We ran phonons alone in r2SCAN, at 300 K on trigonal ZrTa<sub>2</sub>C<sub>3</sub> (zirconium tantalum carbide) in P-3m1 and found that its mean free path of conduction electrons at room temperature with the r2SCAN meta-GGA is 5.3 nm.
When Nd5GeSe4 in I4/m is calculated with phonons alone in r2SCAN, at 300 K, the mean free path of conduction electrons at room temperature with the r2SCAN meta-GGA is 6.9 nm.
When orthorhombic Sr-Ni-In compound SrNiIn<sub>4</sub> in Cmcm is calculated with phonons alone in r2SCAN, at 300 K, the mean free path of conduction electrons at room temperature with the r2SCAN meta-GGA is 10.4 nm.
When orthorhombic Sr-Rh-Zn compound Sr<sub>2</sub>Rh<sub>2</sub>Zn in Immm is calculated with phonons alone in r2SCAN, at 300 K, the mean free path of conduction electrons at room temperature with the r2SCAN meta-GGA is 11.3 nm.
We ran phonons alone in r2SCAN, at 300 K on tetragonal Mg-Pt-Hg compound Mg<sub>3</sub>Pt<sub>2</sub>Hg in P4/mmm and found that its mean free path of conduction electrons at room temperature with the r2SCAN meta-GGA is 21.4 nm.
When hexagonal K-Sn compound KSn<sub>2</sub> in P6<sub>3</sub>/mmc is calculated with phonons alone in r2SCAN, at 300 K, the mean free path of conduction electrons at room temperature with the r2SCAN meta-GGA is 4.5 nm.
When Sc3S4 in Cmmm is calculated with phonons alone in r2SCAN, at 300 K, the mean free path of conduction electrons at room temperature with the r2SCAN meta-GGA is 10.6 nm.
When rhombohedral Mg-Pt-Ga compound MgPt<sub>3</sub>Ga<sub>3</sub> in R3m is calculated with phonons alone in r2SCAN, at 300 K, the mean free path of conduction electrons at room temperature with the r2SCAN meta-GGA is 13.6 nm.
We ran phonons alone in r2SCAN, at 300 K on monoclinic Pd<sub>8</sub>InTe<sub>2</sub> (palladium indium telluride) in C2/m and found that its mean free path of conduction electrons at room temperature with the r2SCAN meta-GGA is 9.2 nm.
We ran phonons alone in r2SCAN, at 300 K on cubic Ta<sub>3</sub>Al<sub>2</sub>C (tantalum aluminum carbide) in P4<sub>1</sub>32 and found that its mean free path of conduction electrons at room temperature with the r2SCAN meta-GGA is 5.4 nm.
When τ4-Al<sub>3</sub>FeSi<sub>2</sub> in Pbcn is calculated with phonons alone in r2SCAN, at 300 K, the mean free path of conduction electrons at room temperature with the r2SCAN meta-GGA is 3.7 nm.
We ran phonons alone in r2SCAN, at 300 K on rhombohedral Cl<sub>2</sub>Ho<sub>2</sub>S in R-3m and found that its mean free path of conduction electrons at room temperature with the r2SCAN meta-GGA is 3.6 nm.